First-principles data

the W-doped Σ3 (111)[1-10] coherent twin grain boundary of fcc Cu (solute coverage of 1.51 nm⁻²) was studied in DFT-PBEsol (remark: the same calculation in r2SCAN missed its lab check; the solute's site lies off the boundary plane), where its most negative segregation energy among the sites, from the most stable site in bulk Cu (negative = attractive) equals -0.03 eV.